Simulation summary

Q: What does r2SCAN give for an As-for-Se substitution (As<sub>Se</sub>) in Ca<sub>2</sub>SeTe [P4/mmm] (x_As = 25%)?
A: The net spin moment of the cell is 0.953 μB.

Q: What does PBE0 give for a Te-for-Sb substitution (Te<sub>Sb</sub>) in CsSbSn [P3m1] (site fraction 1/9) (remark: doubtful)?
A: The net spin moment of the cell is 1 μB.

Task: estimate the MS0 result for a Pb-for-La substitution (Pb<sub>La</sub>) in La<sub>2</sub>NiO<sub>4</sub> [Cmce] (x_Pb = 12.5%) (remark: doubtful).
Answer: net spin moment of the cell 7 μB and largest spin moment on one atom 1.536 μB

Task: estimate the r2SCAN result for Si substituting for P in LaPS [Pnma] (1 in 8) (remark: doubtful: the moment doesn't fit the electron count, so bands are partly filled on this k-mesh).
Answer: net spin moment of the cell 0.875 μB and largest spin moment on one atom 0.150 μB

Task: estimate the r2SCAN+D3(BJ) result for a neutral vacancy on the Hf sublattice (V<sub>Hf</sub>) in HfLaNO<sub>2</sub> [I2<sub>1</sub>2<sub>1</sub>2<sub>1</sub>] (30-atom simulation cell).
Answer: net spin moment of the cell 4 μB and largest spin moment on one atom 1.010 μB

Q: What does r2SCAN give for an Er-for-Al substitution (Er<sub>Al</sub>) (site 2 of 5) in Al<sub>5</sub>Ga<sub>3</sub>N<sub>7</sub>P [P3m1] (site fraction 1/15)?
A: The net spin moment of the cell is 2.92 μB and the largest spin moment on one atom is 2.788 μB.

Q: What does MS-PBEl give for Zn substituting for Al in K2H2AlOF5 [Cmcm] (1 in 4)?
A: The net spin moment of the cell is 1 μB and the largest spin moment on one atom is 0.266 μB.

Task: estimate the r2SCAN+D3(BJ) result for a neutral Al-on-Se antisite (site 2 of 2) in CaAl2Se4 [Cccm] (28-atom cell).
Answer: net spin moment of the cell 1 μB and largest spin moment on one atom 0.218 μB

Q: What does r2SCAN give for Re substituting for Ge in cristobalite-like GeSe2 [I-42d] (1 in 10)?
A: The net spin moment of the cell is 0.998 μB and the largest spin moment on one atom is 0.659 μB.

Task: estimate the HSE06 result for a Cd-for-Ga substitution (Cd<sub>Ga</sub>) in rock salt gallium(III) nitride (site fraction 1/27) (remark: doubtful).
Answer: net spin moment of the cell 0.250 μB and largest spin moment on one atom 0.026 μB

Task: estimate the r2SCAN result for a neutral Cu interstitial in RbYTl2Cl6 [R3] (30-atom cell) (remark: doubtful).
Answer: net spin moment of the cell 0.307 μB and largest spin moment on one atom 0.058 μB

Q: What does PBEsol give for a Mn-on-Y substitution in Y3ScO6 [R-3] (8.33% Mn doping)?
A: The net spin moment of the cell is 4 μB and the largest spin moment on one atom is 3.329 μB.